First-principles data

DD-PBE0 on HSE06 geometries run on wurtzite GaN [P63mc], interstitial Pt, charge +1, spin 1/2, about C1 symmetry, nucleus: Ga with 4 N at 1.90 to 1.95 Å, 3.6 Å from the atom with the most spin finished: CQ(⁶⁹Ga) = -8.97 MHz, Voronoi spin population of the atom = 0.003 electrons